Calculated properties

Compound	Space group	Functional	Formation energy [eV per atom]
Al$_{2}$GaP$_{3}$	Cmc2$_{1}$, #36	r²SCAN+rVV10	-0.64